Formula; Theory; Remark; n-SBH [eV]; p-SBH [eV]
film of fcc Cu(110) on phase III KNO3(11-20); r²SCAN+rVV10 with HSE06 band edges; this method failed a lab check: a barrier's change between two metals on one substrate; 0.50; 4.56